HSEsol gives the (100) surface of LaNi2SnP (P4/nmm) (8.5 Å film) a density of states within about 0.2 eV of the Fermi level of 0.510 states/eV per atom.